Calculated properties

compound & method & remark & result \\
\hline
a single Cu adatom on Ta(110) with Ge in a quarter of its top layer & r²SCAN+rVV10 & a lower site may have been missed; the clean slab's structure differs between functionals; the added element's arrangement is assumed & nearest-neighbour distance to Ta at the saddle point for the most facile hop 2.49 angstrom; hTS of the easiest hop (zero at the clean surface's outermost atom) 1.96 angstrom; Bader charge at the transition state of the lowest-barrier hop -0.38 e; magnitude of the adatom's Hirshfeld spin moment at the transition state of the lowest-barrier hop 0.00 Bohr magnetons \\
individual Ag adatom on the bare Ta-terminated (0001) face of θ-phase TaN & rev-vdW-DF2 & - & adatom–Ta bond length (shortest) at the most stable site 2.79 angstrom; adatom height at the lowest-energy site, relative to the outermost atom of the clean surface 2.20 angstrom; net Bader charge at the lowest-energy adsorption site -0.36 e; adatom spin moment magnitude (Hirshfeld) at the preferred adsorption site 0.00 Bohr magnetons \\